half-Heusler IrTiAs, (110) surface plane, thickness t = 10.4 Å
functional: HISS+SOC
ionization potential: 4.50 eV

IrK2RbH6 (Fm-3m), neutral H monovacancy, 30-atom simulation cell
functional: BEEF-vdW
remark: doubtful
calculated widest gap in the density of states around E_F: 0.786 eV

SrMg6In6 (C2/m), neutral Mg vacancy (site 2 of 2), 26-atom cell, from the pure elements
functional: PET-OMat-S (machine-learned potential)
defect formation enthalpy ΔH_f: 0.55 eV

TiCa4N4 (P-1), substitutional Sc on the Ti site, 1 out of 4
functional: HSE06
remark: doubtful: it includes the strain energy of another functional's geometry
substitution energy: 2.93 eV

NiPt6Co5 (Immm), neutral Pt monovacancy (next to 7 Co, 1 Ni and 4 Pt), 36-atom simulation cell
functional: GGA-PBEsol
density of states within about 0.4 eV of the Fermi energy: 1.254 states/eV per atom
spin polarisation near the Fermi level: -52.10 %
largest local spin magnetic moment μ_spin: 1.910 μB

Al3BN2P2 (P3m1), (11-20) surface, 4.9 Å film
functional: r2SCAN+D3(BJ)-ATM
ionization potential: 5.49 eV

Sn3Si3CGe5 (Cm)
functional: HSE06
density of states within about 0.4 eV of the Fermi energy: 0.018 states/eV per atom

Ni6Sn7Bi (Pm), Pb substituting for Sn (site 5 of 7), 1 in 14
functional: AM05
remark: doubtful: it includes the strain energy of another functional's geometry
substitution energy: 0.71 eV

Ti3Pd3Ge2Si (P-62m), (10-10) surface, 5.7 Å film
functional: AM05
remark: doubtful: it includes the strain energy of another functional's geometry
surface formation energy: 2.21 J m-2

BiTl2AsTe4 (P2/m), substitutional Si on the As site, 1 out of 4
functional: GGA-PBEsol
calculated occupied-unoccupied gap: 0.000 eV

NbZn7Se8 (P-4m2), far pair
functional: PBEsol+DMFT
maximum dynamically screened moment of a d shell in the paramagnetic state: 2.396 μB
largest instantaneous d-electron local moment: 2.667 μB

CuBa2N2 (I4/mmm), substitutional Sr on the Ba site, 1 out of 10
functional: HSE06
substitution energy: -0.14 eV